## bare (111)-oriented platinum surface, ordered monolayer of the carboxylic acid C19H38O2 (R-COOH → RCOO* + ½ H2, R = octadecyl)
BEEF-vdW on rev-vdW-DF2 geometries results
remark: this kind of calculation missed its lab check
grafting density giving the lowest per-molecule energy (of 3.75, 4.28 and 5): 4.28 molecules/nm²

## clean wurtzite ZnO(10-10) slab, ordered monolayer of the carboxylic acid C7H6O2 (R-COOH → RCOO* + H*, R = phenyl, H* on a surface anion)
rev-vdW-DF2 results
remark: this kind of calculation missed its lab check
grafting density giving the lowest per-molecule energy (of 2.39, 2.98 and 3.98): 2.98 molecules/nm²

## Si(111), with one OH on each top Si atom, ordered monolayer of the silanetriol C18H40O3Si (O-H* + R-Si(OH)3 → O-Si(OH)2R* + H2O, R = octadecyl)
BEEF-vdW on rev-vdW-DF2 geometries results
remark: this kind of calculation missed its lab check; the silanes aren't cross-linked
optimal packing density in terms of energy per molecule, comparing 3.13 and 3.91: 3.13 molecules/nm²